Calculated properties

Formula	Symmetry	Method	V/N [Å³ per atom]
LiAgO	F-43m, #216	MS-PBEl	13.1
PbCdBr2I2	C2/m, #12	r²SCAN+rVV10	35.7